DFT results

Pb2AlNbO6 (space group I4/m, #87) / WC (remark: doubtful) / direction-averaged hole mass m_h (harmonic mean) 0.412 m₀
TiCuAl (space group Imma) / MACE-MPA-0 (machine-learned potential) (remark: without LO-TO splitting) / highest Γ-point phonon frequency 425 cm⁻¹
ordered Ge0.5Sn0.5 (space group Pmma, #51) / r²SCAN / ρ 5.508 g/cm3 / ⟨d_NN⟩ 2.599 Å / cell parameter a 4.311 Å / b 4.337 Å / unit-cell edge length c 6.171 Å / mean bond length between the Ge site and its 4 nearest neighbours 2.599 Å
ordered Sn0.6Si0.1Ge0.3 (space group R3m, #160) / PBEsol / highest Gamma-point phonon wavenumber of the calculated cell 352.2 cm⁻¹ / formation energy referenced to the R3m phases of Sn3Ge2 and Sn3Si2 -0.578 meV atom⁻¹
RhPt2Al2 (space group P-3m1, #164) / vdW-DF3-opt1 / E_f -0.8 eV/atom
V2SbS (space group R3m, #160) / r2SCAN+rVV10 / electronic density of states near the Fermi level (within about 0.2 eV) 1.092 states/eV per atom / average band velocity magnitude at E_F 2.547 10⁵ m/s
ZnAlPS (space group R3m) / TASK / computed lowest direct bandgap 3.534 eV
MgIn2Se4 (space group I-42m, #121), +1.6% biaxial strain in the (110) plane, other dimensions held / rev-vdW-DF2 / computed lowest direct bandgap 0.915 eV
RbSr2TaO5 (space group Immm, #71) / DSH / computed VBM–CBM gap 6.5 eV
Na4AuBr3 (space group Cmmm, #65) / PET-OMAD-S (machine-learned potential) / Voigt–Reuss–Hill shear modulus 10.66 GPa / Young's modulus (Voigt–Reuss–Hill average) 27.08 GPa / VRH Poisson's ratio 0.270 / polycrystalline longitudinal sound velocity 2.847 km/s / isotropic aggregate V_S 1.598 km/s / elastic Debye temperature θ_D 178.1 K
Sn2TiS2Se4 (space group P-3m1, #164), -1.5% biaxial strain in the (0001) plane / TPSS (remark: doubtful: the gap is so narrow that the bands may be crossed or inverted) / computed VBM–CBM gap 0.1 eV
Y2CN2O2 (space group P-3m1) / GLLB-SC / computed lowest direct bandgap 7.175 eV
Ta2C (space group P-31m) / PET-OMat-S (machine-learned potential) / wavenumber of the lowest-lying optical phonon at the Brillouin zone centre (negative if imaginary) 97.82 cm⁻¹
Ni2Ga2Ge (space group P-3m1, #164) / PBEsol / wavenumber of the lowest-lying optical phonon at the Brillouin zone centre (negative if imaginary) 124.7 cm⁻¹ / phonon contribution to the basal-plane electrical resistivity at 300 K 8.588 micro-ohm cm / phonon-induced electrical resistivity in the c direction at 300 K 17.46 micro-ohm cm / EPC constant λ 0.202 / conduction-electron mean free path at 300 K 15.44 nm
ScInSe2 (space group R3m, #160) / HSE06 / atomic volume 26 Å³ per atom
Rb3TlCl4 (space group I4/mmm, #139) / HSE06 / computed VBM–CBM gap 4.8 eV
SnCl4 (space group C2/c, #15), at 3 GPa / HSE06+D3(BJ) (remark: without LO-TO splitting) / highest Γ-point phonon frequency 419 cm⁻¹
VSTe (space group P-6m2, #187) / LDA (remark: doubtful) / atomic volume 19 Å³ per atom
ZrNi3Si2 (space group P6/mmm, #191) / PET-OMat-S (machine-learned potential) / wavenumber of the lowest-lying optical phonon at the Brillouin zone centre (negative if imaginary) 68.64 cm⁻¹
InAlPAs (space group P222_1, #17) / mBEEF / atomic volume 24 Å³ per atom
Sn3Si2C3 (space group Fmm2, #42) / r²SCAN / atomic volume 18 Å³ per atom
Ba3As2P4N8O6 (space group P-1), -2.4% uniaxial strain along [001] / PBEsol / wavenumber of the lowest-lying optical phonon at the Brillouin zone centre (negative if imaginary) 50.92 cm⁻¹ / average ε_∞ 4.047 / direction-averaged n(0) 2.012
ordered Sn0.75Ge0.25O2 (space group P-4m2, #115), +2% biaxial strain in the (110) plane / PBEsol / computed lowest direct bandgap 1.201 eV
Au2AgPdIn2 (space group P-4m2, #115) / r²SCAN (remark: without LO-TO splitting) / highest Γ-point phonon frequency 162 cm⁻¹